Simulation summary

1T-PdTe$_{2}$, under 3 GPa pressure
functional: PET-MAD-S 1.6 (machine-learned potential)
minimum optical phonon frequency ω$_{min}$ at the Γ point (imaginary modes negative): 75.29 cm^-1

hexagonal IrAl$_{3}$ (P-6m2, #187)
functional: PET-OMAD-S (machine-learned potential)
Debye characteristic temperature from elastic data: 296.4 K